{"formula": "Y4N2STe2", "sg": "C2/m", "case": "(010) surface plane, film thickness 7.9 Å", "xc": "HSE06", "ionization potential [eV]": 4.79}
{"formula": "Cs3F2Cl", "sg": "P-3m1", "case": "(10-10) surface, 7.6 Å film", "xc": "HSE06", "ionization potential [eV]": 6.68}
{"formula": "RbDyO2", "sg": "R-3m", "case": "(11-20) surface plane, film thickness 3.5 Å", "xc": "PBEsol", "ionization potential [eV]": 2.06}
{"formula": "Ag2S3", "sg": "Fdd2", "case": "(100) surface, 12.0 Å film", "xc": "HSE06", "ionization potential [eV]": 6.06}
{"formula": "SrCaSn", "case": "(110) slab, thickness ~11 Å, Mg replacing the outermost Ca atoms", "xc": "PBEsol", "ionization potential [eV]": 3.41}
{"formula": "TlGeI3", "sg": "Pnma", "case": "(010) surface plane, film thickness 8.6 Å", "xc": "r2SCAN", "ionization potential [eV]": 5.87}
{"formula": "RbLi2YCl6", "sg": "R-3", "case": "(11-20) surface plane, film thickness 13.0 Å", "xc": "PBEsol", "ionization potential [eV]": 7.25}
{"formula": "Sr2ScBiO6", "sg": "R-3", "case": "(11-20) surface plane, film thickness 11.6 Å", "xc": "r2SCAN", "ionization potential [eV]": 6.19}
{"formula": "BeZnTe2", "sg": "P3m1", "case": "(11-20) surface plane, film thickness 6.2 Å", "xc": "PBEsol", "ionization potential [eV]": 5.53}
{"formula": "Ba2PN3", "sg": "Cmcm", "case": "(110) surface, 10.9 Å film", "xc": "TASK", "ionization potential [eV]": 1.85}
{"formula": "In3Ga2PSb4", "sg": "R3m", "case": "(11-20) surface plane, film thickness 8.8 Å", "xc": "PBEsol", "ionization potential [eV]": 4.71}
{"formula": "FrNa2AsS4", "sg": "I-42m", "case": "(100) surface plane, film thickness 14.4 Å", "xc": "SCAN+rVV10", "ionization potential [eV]": 5.76}
{"formula": "Ca4AgCuN2", "sg": "Amm2", "case": "(010) surface plane, film thickness 3.5 Å", "xc": "r2SCAN", "ionization potential [eV]": 2.60}
{"formula": "Mg2ZnTe3", "sg": "Cc", "case": "(010) surface, 6.7 Å film", "xc": "rev-vdW-DF2", "ionization potential [eV]": 5.80}
{"formula": "BaMgSi", "sg": "Pnma", "case": "(010) surface plane, film thickness 9.5 Å", "xc": "rMS-RPBEl", "ionization potential [eV]": 2.73}
{"formula": "CdZn3S4", "sg": "Cm", "case": "(010) surface, 5.8 Å film", "xc": "LDA", "ionization potential [eV]": 6.24}
{"formula": "strontium peroxide", "case": "(100) slab, thickness: approx. 10 Å", "xc": "HSE06", "ionization potential [eV]": 5.11}
{"formula": "InAlSe2", "sg": "R3m", "case": "(11-20) surface plane, film thickness 9.3 Å", "xc": "PBEsol", "ionization potential [eV]": 4.85}
{"formula": "Cs4RuO4", "sg": "I4/m", "case": "(100) surface plane, film thickness 12.8 Å", "xc": "PBEsol", "remark": "not the ground state", "ionization potential [eV]": 1.43}
{"formula": "AlB2P2As", "sg": "I-4m2", "case": "(100) surface plane, film thickness 3.4 Å", "xc": "SCAN", "ionization potential [eV]": 5.16}
{"formula": "CsZnInCl6", "sg": "P312", "case": "(11-20) surface plane, film thickness 9.7 Å", "xc": "HSEsol", "ionization potential [eV]": 8.28}
{"formula": "LiBaBi", "sg": "P63/mmc", "case": "(11-20) surface, 9.9 Å film", "xc": "vdW-DF-cx", "ionization potential [eV]": 2.66}
{"formula": "Cd2STe", "sg": "Pmn21", "case": "(100) surface plane, film thickness 8.7 Å", "xc": "HSEsol", "ionization potential [eV]": 6.18}
{"formula": "AlSiCN", "sg": "P3m1", "case": "(11-20) surface, 9.3 Å film", "xc": "r2SCAN", "ionization potential [eV]": 5.38}